First-principles data

According to EAM (force field), Ag3 Co2 Cu11 in P3m1 has an elastic stiffness c44 of 24.02 GPa.

At the MACE-MPA-0 (machine-learned potential) level, Co1 Mn1 Pd1 in P-3m1 (remark: not the ground state) shows an elastic stiffness c44 of 58.67 GPa, a ν_H of 0.277, a polycrystalline P-wave velocity of 4.722 km/s, a S-wave velocity of the polycrystalline material of 2.622 km/s and a θ_D from the mean sound velocity of 365.1 K.

According to CHGNet 0.3.0+D3(BJ) (machine-learned potential), Li2TaPO6 in R3 has an elastic stiffness c44 of 26.25 GPa, a ν_H of 0.292, a polycrystalline P-wave velocity of 5.237 km/s, a S-wave velocity of the polycrystalline material of 2.838 km/s and a θ_D from the mean sound velocity of 447.0 K.

At the MACE-MPA-0 (machine-learned potential) level, Al1 La2 Ni1 O6 in P4/mmm shows an elastic stiffness c44 of 117.1 GPa, a ν_H of 0.265, a polycrystalline P-wave velocity of 6.890 km/s, a S-wave velocity of the polycrystalline material of 3.896 km/s and a θ_D from the mean sound velocity of 573.5 K.